## AlB2P2As, (100) film, about 9 Å thick (on the ordered crystal's own axes), with Sb for the outermost As
PBEsol results
⟨dNN⟩: 2.052 Å
out-of-plane distance between the outermost atoms: 7.664 Å
minimum distance d_min from a substitution site to any atom in the rest of the slab: 2.205 Å

## Mn3NaO6(010) slab (space group #12), slab thickness = 12.6 Å
PBEsol results
⟨dNN⟩: 1.927 Å
extent of the slab's atomic coordinates along the surface normal: 11.15 Å
minimum atomic pair distance r_min: 1.813 Å

## full-Heusler AlAu2Sc(110) slab, slab thickness = 9.2 Å
r²SCAN results
⟨dNN⟩: 2.783 Å
extent of the slab's atomic coordinates along the surface normal: 7.157 Å
minimum atomic pair distance r_min: 2.746 Å

## ZnNb4Si(101) slab (space group #124), slab thickness = 5.9 Å
r²SCAN results
⟨dNN⟩: 2.593 Å
extent of the slab's atomic coordinates along the surface normal: 4.315 Å
minimum atomic pair distance r_min: 2.512 Å

## ZnMg2Te3(010) slab (space group #9), slab thickness = 20.1 Å
HSE06 results
⟨dNN⟩: 2.689 Å
extent of the slab's atomic coordinates along the surface normal: 18.47 Å
minimum atomic pair distance r_min: 2.591 Å

## D019 Ir3Mo(10-10) slab, slab thickness = 14.2 Å
r²SCAN results
⟨dNN⟩: 2.677 Å
extent of the slab's atomic coordinates along the surface normal: 12.45 Å
minimum atomic pair distance r_min: 2.643 Å

## Ga5IrSc3(10-10) slab (space group #189), slab thickness = 22.8 Å
r²SCAN results
⟨dNN⟩: 2.622 Å
extent of the slab's atomic coordinates along the surface normal: 21.71 Å
minimum atomic pair distance r_min: 2.545 Å

## Pb2STe(11-20) slab (space group #160), slab thickness = 12.8 Å
HSE06 results
⟨dNN⟩: 2.844 Å
extent of the slab's atomic coordinates along the surface normal: 11.34 Å
minimum atomic pair distance r_min: 2.641 Å

## Mo3W2Nb2(001) slab (space group #12), slab thickness = 14.1 Å
r²SCAN results
⟨dNN⟩: 2.662 Å
extent of the slab's atomic coordinates along the surface normal: 12.84 Å
minimum atomic pair distance r_min: 2.515 Å

## W3Ti2, slab cut parallel to the (0001) plane, ≈9-Å-thick layer, film plane {111} in the underlying cubic frame, outermost Ti exchanged for Al
PBEsol results
⟨dNN⟩: 2.599 Å
out-of-plane distance between the outermost atoms: 7.830 Å
minimum distance d_min from a substitution site to any atom in the rest of the slab: 2.645 Å

## BiSnAu(110) slab (space group #216), slab thickness = 9.7 Å
r²SCAN results
⟨dNN⟩: 2.829 Å
extent of the slab's atomic coordinates along the surface normal: 8.000 Å
minimum atomic pair distance r_min: 2.763 Å

## AlPt6Mg5(001) slab (space group #71), slab thickness = 6.2 Å
r²SCAN results
⟨dNN⟩: 2.626 Å
extent of the slab's atomic coordinates along the surface normal: 4.707 Å
minimum atomic pair distance r_min: 2.519 Å

## Ti2Te(100) slab (space group #12), slab thickness = 14.1 Å
r²SCAN results
⟨dNN⟩: 2.752 Å
extent of the slab's atomic coordinates along the surface normal: 12.23 Å
minimum atomic pair distance r_min: 2.687 Å

## Nb2V2CN3 (space group P3m1), (11-20) surface, 7.2 Å film
r²SCAN results
remark: doubtful
⟨dNN⟩: 2.033 Å
extent of the slab's atomic coordinates along the surface normal: 5.934 Å
minimum atomic pair distance r_min: 1.937 Å

## WInO4 (space group Cmmm), (010) surface, 7.0 Å film
r²SCAN results
⟨dNN⟩: 1.996 Å
extent of the slab's atomic coordinates along the surface normal: 6.410 Å
minimum atomic pair distance r_min: 1.948 Å

## BiY2Te(11-20) slab (space group #166), slab thickness = 10.9 Å
r²SCAN results
⟨dNN⟩: 3.051 Å
extent of the slab's atomic coordinates along the surface normal: 9.352 Å
minimum atomic pair distance r_min: 2.947 Å

## SnPd8As2(100) slab (space group #2), slab thickness = 4.5 Å
r²SCAN results
⟨dNN⟩: 2.464 Å
extent of the slab's atomic coordinates along the surface normal: 3.365 Å
minimum atomic pair distance r_min: 2.404 Å

## triiron aluminide(10-11) slab (space group #194), slab thickness = 9.0 Å
r²SCAN results
⟨dNN⟩: 2.467 Å
extent of the slab's atomic coordinates along the surface normal: 8.366 Å
minimum atomic pair distance r_min: 2.395 Å

## TiSiSb(100) slab (space group #129), slab thickness = 10.8 Å
r²SCAN results
⟨dNN⟩: 2.640 Å
extent of the slab's atomic coordinates along the surface normal: 9.360 Å
minimum atomic pair distance r_min: 2.461 Å

## NiLaSrO4(100) slab (space group #107), slab thickness = 7.6 Å
r²SCAN results
⟨dNN⟩: 2.078 Å
extent of the slab's atomic coordinates along the surface normal: 6.230 Å
minimum atomic pair distance r_min: 1.879 Å

## VWO4(100) slab (space group #31), slab thickness = 5.6 Å
r²SCAN results
⟨dNN⟩: 1.809 Å
extent of the slab's atomic coordinates along the surface normal: 4.620 Å
minimum atomic pair distance r_min: 1.758 Å

## MgPd2 (space group Pnma), (001) surface, 4.1 Å film
r²SCAN results
⟨dNN⟩: 2.595 Å
extent of the slab's atomic coordinates along the surface normal: 2.557 Å
minimum atomic pair distance r_min: 2.522 Å

## Au2Ca3Sr4(010) slab (space group #12), slab thickness = 8.3 Å
r²SCAN results
⟨dNN⟩: 3.132 Å
extent of the slab's atomic coordinates along the surface normal: 6.895 Å
minimum atomic pair distance r_min: 2.908 Å

## PtSeTe(001) slab (space group #11), slab thickness = 13.6 Å
PBEsol results
⟨dNN⟩: 2.564 Å
extent of the slab's atomic coordinates along the surface normal: 12.03 Å
minimum atomic pair distance r_min: 2.539 Å